formula & space group & case & method & remark & result \\
\hline
reaction ScCp2Cl* → ScCpCl* + (Cp)* on Al/Sc-terminated Al3Sc(111) & - & - & optB88-vdW//rev-vdW-DF2 & this method puts whole depositions too far uphill & energy change of the surface reaction, each species adsorbed on its own -0.70 eV \\
amorphous In-Zn mixed oxide with a molar In-to-Zn ratio of 1:5 & - & O atom (neighbours Zn at 1.94 Å (which has 4 O), In at 2.10 Å (5 O), In at 2.16 Å (5 O), Zn at 2.21 Å (4 O); 2.56 Å from the defect) at interstitial H (charge -1; as H on metal; nearest metals Zn at 1.6 Å, In at 2.1 Å, Zn at 2.6 Å, Zn at 3.2 Å and Zn at 3.2 Å) & r2SCAN & not checked against measurements; a learned potential made the glass; usually not the lowest form at this charge; without the cell's charged background, about 0.2 eV higher per unit of positive charge; with the core hole its sign may differ & initial-state O 1s core-level binding energy shift relative to the O average in the defect-free film 0.20 eV; defect-induced initial-state shift in the O 1s binding energy of the same atom -0.80 eV \\
tetragonal (P42/nmc) HfO2 with Sc on 12.5% of the cation sites and F on 6.25% of the anion sites & - & stress-free, one quasi-random Hf28Sc4O60F4 cell & HSE06 & the same calculation in r2SCAN+rVV10 missed its lab check; the tetragonal cell is distorted, and is tetragonal only on average & mean static relative permittivity at constant strain 24.8; lowest principal static dielectric constant at constant strain 18.8; intermediate principal static dielectric constant at constant strain 26.4; largest principal static ε$_{r}$ at constant strain 29.2 \\
pristine m-WO$_{3}$(001) & - & ordered monolayer of the thiol C12H23F3S (R-SH → RS* + H*, R = 12,12,12-trifluorododecyl, H* on a surface anion), coverage 3.69 molecules nm⁻², 2 per surface cell & r²SCAN+rVV10 on rev-vdW-DF2 geometries & not checked against measurements; protons moved, so the layer isn't quite the equation's product & energy change per molecule on reaction of the gas with the uncoated surface (negative if energy is released) -1.92 eV \\
a-SiO$_{2}$ (4.1 OH/nm²) & - & reaction O-H* + Ru(EtCp)2 → O-Ru(EtCp)* + EtCpH (Ru(EtCp)2 = bis(ethylcyclopentadienyl)ruthenium) at a full inhibitor layer of CF3COOH (bound by CF3COOH + OH* → C2O2F3* + H2O; 3.4 per nm²), less one molecule per cell,, 1.45 nm² surface unit cell, gas-phase pressure of 10 Pa & transition-state theory on ωB97M-V//r²SCAN+rVV10 & not checked against measurements; one patch of a glass that a learned potential made; the separated products may be too high; the slab has a lower form; with estimated vibrations & Arrhenius-form activation energy for release of the gaseous product from the surface at 250 °C 0.83 eV; log10 k in s⁻¹ for the product desorption step at 250 °C 9.7 \\
wurtzite GaN & P63mc & Pt on Ga's site, charge 0, spin 3/2, about C3v symmetry, nucleus: Ga with 4 N at 1.93 to 1.95 Å, 3.2 Å from the atom with the most spin, mean of 3 alike & DD-PBE0 on HSE06 geometries & - & spin density integrated over the atom's Voronoi cell 0.007 electrons \\
BuOH adsorbed on 4H-SiC(0001), with one OH on each top Si atom & - & intact molecule, surface coverage 1.02 nm^-2 & r²SCAN+rVV10 & an idealized termination & total Bader charge summed over the adsorbate atoms, net of nuclear charge 0.03 e; ΔE$_{vac}$ on adsorption -0.18 eV \\
rock salt-type Ga$_{0.75}$Sc$_{0.25}$N:Y (12.5% of cations) & - & zero stress, one Ga$_{30}$Sc$_{12}$Y$_{6}$N$_{48}$ special quasirandom structure (SQS) & HSE06 on r²SCAN+rVV10 geometries & not checked against measurements & E$_{VBM}$ − E$_{VBM}$(wurtzite), aligned at the anions 0.57 eV; CBM relative to wurtzite CBM (aligned at the anions) -0.08 eV \\
Ir(111)-(2×2)-O (θ = 1/4, fcc sites) & - & N atom (bonded to O of the surface) of reacted NF3 (split into NO (with O from the slab, with no bond to the surface) and 3 × F (on Ir)), adsorption density 0.98 nm⁻² & r²SCAN+rVV10 & other products may be lower & r(N_ads–O_surf) 1.10 Å; perpendicular height above the outermost heavy atom of the adsorbate-free substrate 2.1 Å \\
gaseous GeMe3(SiCl3) & - & name: trimethyl(trichlorosilyl)germane & ωB97M-V//ωB97X-D3(BJ) & - & ΔE$_{relax}$ (cation, neutral geometry → cation geometry) -0.82 eV \\
low-density a-InGaZnO$_{4}$ model with ρ = 5.24 g·cm⁻³ & - & O atom (bonded to 1 In, 1 Ga and 1 Zn; 2.73 Å from the defect) at interstitial H (charge -1; as a hydroxyl; nearest metals Ga at 2.5 Å, In at 2.6 Å, Zn at 2.8 Å, In at 3.0 Å and In at 3.1 Å) & r2SCAN & not checked against measurements; a learned potential made the glass; metals trap two of the electrons, and in HSE06 such forms are almost never as stable as charge +1; without the cell's charged background, about 0.2 eV higher per unit of positive charge; with the core hole its sign may differ & initial-state O 1s core-level binding energy shift relative to the O average in the defect-free film -0.16 eV; defect-induced initial-state shift in the O 1s binding energy of the same atom -0.11 eV \\
an O vacancy near the interface of amorphous Al2O3 on amorphous InGaZn4O7 & - & 2.2 Å into the amorphous InGaZn4O7 from interface 1, total charge +2, reaction: H in the O vacancy + H on a nearby anion → the vacancy + H2 & HISS & one path at one site in one model; the reactants have a lower arrangement; not checked against measurements & forward energy barrier 1.43 eV; energy of reaction (final minus initial state) 1.02 eV \\